{"formula": "Sr2NI", "sg": "R-3m", "case": "(11-20) surface, 4.0 Å film", "xc": "PBEsol+D3(BJ)", "electron affinity [eV]": 0.89}